DFT results

According to PBEsol ΔSCF on r²SCAN+rVV10 geometries, a surface Al atom (bonded to 3 O, and to N of the adsorbate; 0.5 Å above the adsorbate-free surface's top heavy atom) beside intact adsorbed SiH2(NHtBu)2 on clean α-Al₂O₃(0001) (adsorbate coverage of 0.73 per nm²) (remark: its lab check passed, but had no case like this; partly dissociated, with a bond stretched by over 18%; a bond of the surface opens) has an Al 2p3/2 BE shift from the substrate signal of -0.18 eV.
According to r²SCAN ΔSCF on r²SCAN+rVV10 geometries, an Al atom (in CH3AlCl; bonded to C and Cl, and to 2 F of the surface) of reacted AlMe2Cl (split into CH3AlClF (with F from the slab, on F) and CH3 (on Si)) on (2×1)-reconstructed Si(100) surface with each dimer atom capped by one F (adsorbate coverage of 0.85 per nm²) (remark: not checked against measurements; other products may be lower) has an Al 2p3/2 core-level shift (CLS) referenced to Al coordinated by 2 C and Cl in the free AlMe2Cl molecule of 0.39 eV, an initial-state part of the Al 2p3/2 shift (relative to Al bonded to 2 C and Cl in gaseous AlMe2Cl) of 1.67 eV and a final-state (screening) part of the Al 2p3/2 shift (relative to Al bonded to 2 C and Cl in gaseous AlMe2Cl) of -1.28 eV.
According to r²SCAN ΔSCF on r²SCAN+rVV10 geometries, a surface Al atom (bonded to 3 N, and to C of the adsorbate; 0.1 Å above the adsorbate-free surface's top heavy atom; one of 2 alike) beside intact adsorbed InMe3 on clean (10-10) surface of AlN (adsorbate coverage of 1.08 per nm²) (remark: its lab check passed, but had no case like this; partly dissociated, with a bond stretched by over 18%; at best metastable, as a reacted form is lower) has an Al 2p3/2 BE shift from the substrate signal of -0.09 eV, an initial-state contribution to the Al 2p3/2 core-level shift relative to the substrate peak of -0.13 eV and a ΔBE_final(Al 2p3/2) vs. substrate peak of 0.04 eV.
According to r²SCAN ΔSCF on r²SCAN+rVV10 geometries, a surface Al atom (bonded to 6 Ni and 4 Al, and to C of the adsorbate; level with the adsorbate-free surface's top heavy atom) beside reacted InMe3 (split into C2H6In (on Al and Ni) and CH3 (on Al and Ni)) on clean (110) surface of NiAl (adsorbate coverage of 1.08 per nm²) (remark: its lab check passed, but had no case like this; other products may be lower) has an Al 2p3/2 BE shift from the substrate signal of 0.25 eV, an initial-state contribution to the Al 2p3/2 core-level shift relative to the substrate peak of 0.32 eV and a ΔBE_final(Al 2p3/2) vs. substrate peak of -0.07 eV.
At the RPBE ΔSCF on r²SCAN+rVV10 geometries level, a surface Al atom (bonded to 6 Ru and 3 Al, and to Cl of the adsorbate; level with the adsorbate-free surface's top heavy atom) beside reacted ClF3 (split into Cl (on Al and Ru), F (on Al and Ru) and 2 × F (on Al)) on clean (110) surface of RuAl (adsorbate coverage of 1.00 per nm²) (remark: its lab check passed, but had no case like this; other products may be lower) shows an Al 2p3/2 BE shift from the substrate signal of 0.63 eV.
At the PBEsol ΔSCF on r²SCAN+rVV10 geometries level, an Al atom (bonded to C and 2 Cl, and to O of the surface) of intact adsorbed AlMeCl2 on α-cristobalite SiO₂(101) slab with single (Q3) silanols at a coverage of 4.9 nm⁻² (adsorbate coverage of 0.61 per nm²) (remark: not checked against measurements) shows a core-level Al 2p3/2 binding-energy shift (relative to Al bonded to C and 2 Cl in gaseous AlMeCl2) of -1.35 eV.
According to r²SCAN ΔSCF on r²SCAN+rVV10 geometries, an Al atom (in CH3AlCl; bonded to C and Cl, and to 2 Ge of the surface) of reacted AlMe2Cl (split into CH3AlCl (on Ge) and CH3 (on Ge)) on pristine p(2×2)-reconstructed Ge(100) with buckled dimers (adsorbate coverage of 0.78 per nm²) (remark: not checked against measurements; other products may be lower) has an Al 2p3/2 core-level shift (CLS) referenced to Al coordinated by 2 C and Cl in the free AlMe2Cl molecule of -2.67 eV, an initial-state part of the Al 2p3/2 shift (relative to Al bonded to 2 C and Cl in gaseous AlMe2Cl) of 0.20 eV and a final-state (screening) part of the Al 2p3/2 shift (relative to Al bonded to 2 C and Cl in gaseous AlMe2Cl) of -2.87 eV.
At the RPBE ΔSCF on r²SCAN+rVV10 geometries level, an Al atom (in C2H5Al; bonded to C, and to 4 W of the surface) of reacted AlEt3 (split into C2H5Al (on W) and 2 × C2H5 (on W)) on pristine W(110) (adsorbate coverage of 0.88 per nm²) (remark: not checked against measurements; other products may be lower) shows a core-level Al 2p3/2 binding-energy shift (relative to Al bonded to 3 C in gaseous AlEt3, after adding the adsorbate-free surface's work function) of -2.27 eV.